With r²SCAN, we obtain for GdSi on top of Si (001), with Er segregated at the interface an interface energy of 0.44 J/m².

With r²SCAN, we obtain for YAu on 6H-SiC(0001) an interface energy of 1.28 J/m².

Calculations on AuSn on top of GaAs (001) with r²SCAN yield an interface energy of 0.72 J/m².

With r²SCAN, we obtain for CoSi2 on top of Cd2SeTe (110) an interface energy of 1.52 J/m².

Calculations on YGa6 on top of AlN (10-10) with r²SCAN yield an interface energy of 1.57 J/m².

Calculations on Er3Si5 on top of Si (111), with Cl segregated at the interface with r²SCAN yield an interface energy of 0.06 J/m².

Calculations on V3Si on top of InAlP2 (001) with r²SCAN yield an interface energy of 0.16 J/m².

Calculations on Ta2C on top of ZnO (000-1) with r²SCAN yield an interface energy of -2.54 J/m².

With r²SCAN, we obtain for Ru2Si on top of Si (111), with Sb segregated at the interface an interface energy of 0.31 J/m².

Calculations on NbNi3 on top of AlN (10-10) with r²SCAN yield an interface energy of 2.16 J/m².

With r²SCAN, we obtain for Ti3Pt on top of Si (111) an interface energy of 0.12 J/m².

Calculations on Tl on top of Ga2AsSb (001) with r²SCAN yield an interface energy of 0.48 J/m².

Calculations on Ti3AlC2 on top of AlGaN2 (000-1) with r²SCAN yield an interface energy of -2.17 J/m².

With r²SCAN, we obtain for HfRu on top of CdSe (10-10) an interface energy of 0.63 J/m².

With r²SCAN, we obtain for MoP on top of Si (110) an interface energy of 1.41 J/m².

With r²SCAN, we obtain for Cu on F-terminated diamond(001) an interface energy of -2.54 J/m².